compound  symmetry  system  functional  result
triclinic BaAg2GeSSe3  P1, No. 1  +2% axial strain along [100] at fixed cross-section  r²SCAN  energy relative to the unstrained structure 1.898 meV atom⁻¹; uniaxial stress (tension positive) 1.141 GPa
HfTiGe2O8  Pmmm  -  r²SCAN  crystal density 6.619 g/cm3; nearest-neighbor distance averaged over all atoms 1.920 angstrom; a-axis length 2.972 angstrom; unit-cell edge length b 6.453 angstrom; cell parameter along the c axis 6.535 angstrom; average nearest-neighbor distance at the 6-coordinate Ti site 1.983 angstrom
monoclinic MgY2F8 (magnesium yttrium fluoride)  C2/m, No. 12  -  r²SCAN  cell volume per atom 12.9 Å³/atom
orthorhombic ordered In0.75Ga0.25Sb  Pmm2, No. 25  -  PET-MAD-S 1.6 (machine-learned potential)  cell volume per atom 33.4 Å³/atom
hexagonal Zr2InZn6 intermetallic  P6/mmm, No. 191  -  PBEsol  elastic stiffness constant C33 107.6 GPa; elastic stiffness constant C44 52.77 GPa; ν (Hill average) 0.301; isotropic aggregate V_P 4.556 km/s; transverse elastic wave velocity in the polycrystal 2.431 km/s; Debye temperature from elastic wave velocities 315.0 K
PtTe  R-3m  -1.2% uniaxial strain along [1-100]  r2SCAN+D3(BJ)  min. optical phonon freq. at Γ (imag. as negative) 88.69 1/cm
rhombohedral AlBP2  R3m, No. 160  under +1.2% shear between [1-100] and [0001]  PBEsol  static dielectric constant ε_0 11.0
SrCaO2  R-3m  -4.5% biaxial strain in the (11-20) plane  PET-OMat-S (machine-learned potential)  energy relative to the unstrained structure 42.88 meV atom⁻¹; mean in-plane normal stress in the tension-positive convention -10.14 GPa